Computed values

At the PBEsol level, the (112̄0) surface of ordered Ga₀.₄Al₀.₆P₀.₄As₀.₆ in #160 (5.9 Å thin film) shows a CBM depth below vacuum of 5.10 eV.
At the rev-vdW-DF2 level, a free-standing 2D crystal of rhombohedral BN (thickness 1 layer) shows a CBM depth below vacuum of 1.68 eV. In the lab, BN (cubic, F-43m) shows an electron affinity of -0.3 eV.
According to PBE0@PBE, the (010) surface of YF₃ in #62 (3.5 Å thin film) has a CBM depth below vacuum of 1.53 eV.
According to r²SCAN, the (001) surface of monoclinic Ag₂CO₃ (4.9 Å thin film) has a CBM depth below vacuum of 4.13 eV.
At the PBE+D3(BJ) level, the (101̄0) surface of wurtzite AlN in #186 (8.1 Å thin film) shows a CBM depth below vacuum of 3.05 eV. In the lab, AlN (P63mc) shows an electron affinity of 1.9 eV.
According to r²SCAN+rVV10, a free-standing 2D crystal of SnPS₃ in #148 (thickness 1 layer) has a CBM depth below vacuum of 4.04 eV.
According to HSE06, the (112̄0) surface of YScInN₃ in #156 (8.4 Å thin film) has a CBM depth below vacuum of 2.40 eV.
At the PBEsol level, a free-standing 2D crystal of Sb₂Se₃ shows a CBM depth below vacuum of 4.92 eV.